Calculated properties

Crystal, Symmetry, Functional, Result
C₁₈H₁₈GeSn, P1̄, r²SCAN+rVV10, theoretical bandgap 4.22 eV
LiTb2FeO6, R-3, r²SCAN+U, volume 10.4 A^3/atom